Calculated properties

A (100) slab of MnGaAl2 (space group I4/mmm) (3.7 Å thin film) was studied in DFT-r2SCAN (remark: doubtful: the cell's symmetry or starting geometry may have kept it from a lower structure), where its ⟨dNN⟩ equals 2.467 Å, its z_max − z_min of the slab's atomic positions equals 3.648 Å and its smallest interatomic separation equals 2.367 Å. Within SOGGA, NiB (space group Cmcm) is found to have a DOS within ~0.4 eV of EF of 0.303 states/eV per atom.